compound & symmetry & system & functional & remark & result \\
\hline
β-Ga2O3 & C2/m & Ba on Ga's site, tetrahedral Ga site, charge -1, no free-carrier scattering, 1e20 defects/cm³ & r2SCAN + T-matrix and Boltzmann transport & this method missed its lab check on dopants that give free carriers; the defect's scattering is probably a little low & mean phonon scattering rate at 1.5 THz due solely to defect-induced IFC changes 25 ns⁻¹; mean phonon scattering rate at 2 THz due solely to defect-induced IFC changes 230 ns⁻¹; mean phonon scattering rate at 3 THz due solely to defect-induced IFC changes 170 ns⁻¹; mean phonon scattering rate at 4 THz due solely to defect-induced IFC changes 150 ns⁻¹; mean phonon scattering rate at 6 THz due solely to defect-induced IFC changes 120 ns⁻¹ \\
C & Fd-3m & Ti on C's site, charge -1, 1 unpaired electron, no free-carrier scattering, 1e20 defects/cm³ & r2SCAN + T-matrix and Boltzmann transport & this method missed its lab check on dopants that give free carriers; leaves out scattering by the defect's spin or reorientation; rough, as its electronic state depends on the k-points & mean phonon scattering rate at 4 THz due solely to defect-induced IFC changes 2.0 ns⁻¹; mean phonon scattering rate at 6 THz due solely to defect-induced IFC changes 17 ns⁻¹; mean phonon scattering rate at 8 THz due solely to defect-induced IFC changes 360 ns⁻¹; mean phonon scattering rate at 12 THz due solely to defect-induced IFC changes 160 ns⁻¹; mean phonon scattering rate at 16 THz due solely to defect-induced IFC changes 210 ns⁻¹; mean phonon scattering rate at 24 THz due solely to defect-induced IFC changes 120 ns⁻¹ \\
wurtzite zinc oxide & P6_3mc, No. 186 & point defect Au_Zn, charge +1, Au relaxed off the site, no free-carrier scattering, 1e20 defects/cm³ & PBEsol (partly with r2SCAN force constants) + T-matrix and Boltzmann transport & the same calculation in r2SCAN missed its lab check on dopants that give free carriers; the defect's scattering is probably a little low; the longest shear waves are probably too slow; sensitive to a small gap between the defect's levels & mean phonon scattering rate at 0.5 THz due solely to defect-induced IFC changes 0.027 ns⁻¹; mean phonon scattering rate at 1 THz due solely to defect-induced IFC changes 0.39 ns⁻¹ \\
zinc-blende GeSi & F-43m & Ir on Si's site, ordered model, charge +1, no free-carrier scattering, 1e20 defects/cm³ & PBEsol (partly with r2SCAN force constants) + T-matrix and Boltzmann transport & the same calculation in r2SCAN missed its lab check on dopants that give free carriers; from a small supercell, whose images affect the defect strongly; the real, disordered material conducts heat much less well & mean phonon scattering rate at 0.5 THz due solely to defect-induced IFC changes 0.016 ns⁻¹; mean phonon scattering rate at 1 THz due solely to defect-induced IFC changes 0.25 ns⁻¹; mean phonon scattering rate at 1.5 THz due solely to defect-induced IFC changes 1.3 ns⁻¹; mean phonon scattering rate at 2 THz due solely to defect-induced IFC changes 5.9 ns⁻¹; mean phonon scattering rate at 3 THz due solely to defect-induced IFC changes 49 ns⁻¹; mean phonon scattering rate at 4 THz due solely to defect-induced IFC changes 57 ns⁻¹ \\
rutile tin dioxide & P4_2/mnm, No. 136 & point defect La_Sn, charge -1, no free-carrier scattering, 1e20 defects/cm³ & PBEsol (partly with r2SCAN force constants) + T-matrix and Boltzmann transport & the same calculation in r2SCAN missed its lab check on dopants that give free carriers; the defect's scattering is probably a little low & mean phonon scattering rate at 1.5 THz due solely to defect-induced IFC changes 8.7 ns⁻¹; mean phonon scattering rate at 2 THz due solely to defect-induced IFC changes 36 ns⁻¹; mean phonon scattering rate at 3 THz due solely to defect-induced IFC changes 85 ns⁻¹; mean phonon scattering rate at 4 THz due solely to defect-induced IFC changes 99 ns⁻¹; mean phonon scattering rate at 6 THz due solely to defect-induced IFC changes 120 ns⁻¹; mean phonon scattering rate at 8 THz due solely to defect-induced IFC changes 72 ns⁻¹ \\
cubic boron nitride & - & point defect W_i, neutral, 1e20 defects/cm³ & HSE06 (partly with r2SCAN force constants) + T-matrix and Boltzmann transport & the same calculation in r2SCAN missed its lab check; from a small supercell, whose images affect the defect strongly & mean phonon scattering rate at 3 THz due solely to defect-induced IFC changes 2.8 ns⁻¹; mean phonon scattering rate at 4 THz due solely to defect-induced IFC changes 11 ns⁻¹; mean phonon scattering rate at 6 THz due solely to defect-induced IFC changes 100 ns⁻¹; mean phonon scattering rate at 8 THz due solely to defect-induced IFC changes 310 ns⁻¹; mean phonon scattering rate at 12 THz due solely to defect-induced IFC changes 370 ns⁻¹; mean phonon scattering rate at 16 THz due solely to defect-induced IFC changes 290 ns⁻¹ \\
bixbyite In2O3 & Ia-3 & Ba on In's site, S6-symmetric In site, charge -1, no free-carrier scattering, 1e20 defects/cm³ & PBEsol (partly with r2SCAN force constants) + T-matrix and Boltzmann transport & the same calculation in r2SCAN missed its lab check on dopants that give free carriers; the defect's scattering is probably a little low; rough, as an atom is too loosely held to be harmonic & mean phonon scattering rate at 0.5 THz due solely to defect-induced IFC changes 0.044 ns⁻¹; mean phonon scattering rate at 1 THz due solely to defect-induced IFC changes 1.6 ns⁻¹; mean phonon scattering rate at 1.5 THz due solely to defect-induced IFC changes 17 ns⁻¹; mean phonon scattering rate at 2 THz due solely to defect-induced IFC changes 25 ns⁻¹; mean phonon scattering rate at 3 THz due solely to defect-induced IFC changes 60 ns⁻¹; mean phonon scattering rate at 4 THz due solely to defect-induced IFC changes 56 ns⁻¹ \\
MgO & Fm-3m & As on Mg's site, neutral, 1 unpaired electron, 1e20 defects/cm³ & HSE06 (partly with r2SCAN force constants) + T-matrix and Boltzmann transport & the same calculation in r2SCAN missed its lab check; leaves out scattering by the defect's spin or reorientation & mean phonon scattering rate at 2 THz due solely to defect-induced IFC changes 1.0 ns⁻¹; mean phonon scattering rate at 3 THz due solely to defect-induced IFC changes 5.9 ns⁻¹; mean phonon scattering rate at 4 THz due solely to defect-induced IFC changes 24 ns⁻¹; mean phonon scattering rate at 6 THz due solely to defect-induced IFC changes 100 ns⁻¹; mean phonon scattering rate at 8 THz due solely to defect-induced IFC changes 110 ns⁻¹; mean phonon scattering rate at 12 THz due solely to defect-induced IFC changes 160 ns⁻¹ \\
wurtzite gallium nitride & - & point defect Na_Ga, charge +1, 3 unpaired electrons, no free-carrier scattering, 1e20 defects/cm³ & r2SCAN + T-matrix and Boltzmann transport & this method missed its lab check on dopants that give free carriers; the defect's scattering is probably a little low; leaves out scattering by the defect's spin or reorientation; the change in the bonds probably reaches beyond the atoms calculated; sensitive to a small gap between the defect's levels & mean phonon scattering rate at 1 THz due solely to defect-induced IFC changes 0.48 ns⁻¹; mean phonon scattering rate at 1.5 THz due solely to defect-induced IFC changes 2.9 ns⁻¹; mean phonon scattering rate at 2 THz due solely to defect-induced IFC changes 13 ns⁻¹; mean phonon scattering rate at 3 THz due solely to defect-induced IFC changes 220 ns⁻¹; mean phonon scattering rate at 4 THz due solely to defect-induced IFC changes 92 ns⁻¹; mean phonon scattering rate at 6 THz due solely to defect-induced IFC changes 100 ns⁻¹ \\
sphalerite zinc telluride & - & point defect As_Zn, charge +1, no free-carrier scattering, 1e20 defects/cm³ & HSE06 (partly with r2SCAN force constants) + T-matrix and Boltzmann transport & the same calculation in r2SCAN missed its lab check on dopants that give free carriers; the defect's scattering is probably a little low; from a small supercell, whose images affect the defect strongly & mean phonon scattering rate at 0.5 THz due solely to defect-induced IFC changes 0.91 ns⁻¹; mean phonon scattering rate at 1 THz due solely to defect-induced IFC changes 51 ns⁻¹; mean phonon scattering rate at 1.5 THz due solely to defect-induced IFC changes 63 ns⁻¹; mean phonon scattering rate at 2 THz due solely to defect-induced IFC changes 35 ns⁻¹ \\
w-aluminum nitride & - & point defect Si_N, charge +1, 2 unpaired electrons, no free-carrier scattering, 1e20 defects/cm³ & PBEsol (partly with r2SCAN force constants) + T-matrix and Boltzmann transport & the same calculation in r2SCAN missed its lab check on dopants that give free carriers; the defect's scattering is probably a little low; leaves out scattering by the defect's spin or reorientation; from a small supercell, whose images affect the defect strongly; sensitive to a small gap between the defect's levels & mean phonon scattering rate at 2 THz due solely to defect-induced IFC changes 69 ns⁻¹; mean phonon scattering rate at 3 THz due solely to defect-induced IFC changes 300 ns⁻¹; mean phonon scattering rate at 4 THz due solely to defect-induced IFC changes 320 ns⁻¹; mean phonon scattering rate at 6 THz due solely to defect-induced IFC changes 200 ns⁻¹; mean phonon scattering rate at 8 THz due solely to defect-induced IFC changes 190 ns⁻¹; mean phonon scattering rate at 12 THz due solely to defect-induced IFC changes 170 ns⁻¹ \\
wurtzite beryllium oxide & P6_3mc, No. 186 & point defect B_i, charge +3, no free-carrier scattering, 1e20 defects/cm³ & r2SCAN + T-matrix and Boltzmann transport & this method missed its lab check on dopants that give free carriers; the defect's scattering is probably a little low & mean phonon scattering rate at 3 THz due solely to defect-induced IFC changes 1.1 ns⁻¹; mean phonon scattering rate at 4 THz due solely to defect-induced IFC changes 13 ns⁻¹; mean phonon scattering rate at 6 THz due solely to defect-induced IFC changes 53 ns⁻¹; mean phonon scattering rate at 8 THz due solely to defect-induced IFC changes 66 ns⁻¹; mean phonon scattering rate at 12 THz due solely to defect-induced IFC changes 180 ns⁻¹; mean phonon scattering rate at 16 THz due solely to defect-induced IFC changes 240 ns⁻¹ \\
monoclinic HfO2 & P21/c & As on O's site, threefold O site, charge +5, As relaxed off the site, like an interstitial beside a vacancy, no free-carrier scattering, 1e20 defects/cm³ & r2SCAN + T-matrix and Boltzmann transport & this method missed its lab check on dopants that give free carriers; the defect's scattering is probably a little low; the host's anharmonic force constants fit less well than usual & mean phonon scattering rate at 1.5 THz due solely to defect-induced IFC changes 19 ns⁻¹; mean phonon scattering rate at 2 THz due solely to defect-induced IFC changes 120 ns⁻¹; mean phonon scattering rate at 3 THz due solely to defect-induced IFC changes 140 ns⁻¹; mean phonon scattering rate at 4 THz due solely to defect-induced IFC changes 160 ns⁻¹; mean phonon scattering rate at 6 THz due solely to defect-induced IFC changes 190 ns⁻¹; mean phonon scattering rate at 8 THz due solely to defect-induced IFC changes 190 ns⁻¹ \\
c-silicon & - & point defect Ba_Si, charge +1, 1 unpaired electron, Ba relaxed off the site, no free-carrier scattering, 1e20 defects/cm³ & HSE06 (partly with r2SCAN force constants) + T-matrix and Boltzmann transport & the same calculation in r2SCAN missed its lab check on dopants that give free carriers; leaves out scattering by the defect's spin or reorientation; from a small supercell, whose images affect the defect strongly; rough, as an atom is too loosely held to be harmonic & mean phonon scattering rate at 1 THz due solely to defect-induced IFC changes 190 ns⁻¹; mean phonon scattering rate at 1.5 THz due solely to defect-induced IFC changes 4.3 ns⁻¹; mean phonon scattering rate at 2 THz due solely to defect-induced IFC changes 30 ns⁻¹; mean phonon scattering rate at 3 THz due solely to defect-induced IFC changes 160 ns⁻¹; mean phonon scattering rate at 4 THz due solely to defect-induced IFC changes 210 ns⁻¹; mean phonon scattering rate at 6 THz due solely to defect-induced IFC changes 180 ns⁻¹ \\
germanium-I & - & point defect B_i, charge -1, no free-carrier scattering, 1e20 defects/cm³ & PBEsol (partly with r2SCAN force constants) + T-matrix and Boltzmann transport & the same calculation in r2SCAN missed its lab check on dopants that give free carriers; rough, as its electronic state depends on the k-points; the host's gap nearly or wholly closes in this functional; sensitive to a small gap between the defect's levels & mean phonon scattering rate at 0.5 THz due solely to defect-induced IFC changes 0.17 ns⁻¹; mean phonon scattering rate at 1 THz due solely to defect-induced IFC changes 4.8 ns⁻¹; mean phonon scattering rate at 1.5 THz due solely to defect-induced IFC changes 120 ns⁻¹; mean phonon scattering rate at 2 THz due solely to defect-induced IFC changes 88 ns⁻¹; mean phonon scattering rate at 3 THz due solely to defect-induced IFC changes 84 ns⁻¹; mean phonon scattering rate at 4 THz due solely to defect-induced IFC changes 67 ns⁻¹ \\
ZB indium phosphide & - & point defect Au_i, charge +1, no free-carrier scattering, 1e20 defects/cm³ & PBEsol (partly with r2SCAN force constants) + T-matrix and Boltzmann transport & the same calculation in r2SCAN missed its lab check on dopants that give free carriers; the defect's scattering is probably a little low; rough, as an atom is too loosely held to be harmonic & mean phonon scattering rate at 0.5 THz due solely to defect-induced IFC changes 0.067 ns⁻¹; mean phonon scattering rate at 1 THz due solely to defect-induced IFC changes 3.7 ns⁻¹; mean phonon scattering rate at 1.5 THz due solely to defect-induced IFC changes 90 ns⁻¹; mean phonon scattering rate at 2 THz due solely to defect-induced IFC changes 68 ns⁻¹; mean phonon scattering rate at 3 THz due solely to defect-induced IFC changes 130 ns⁻¹ \\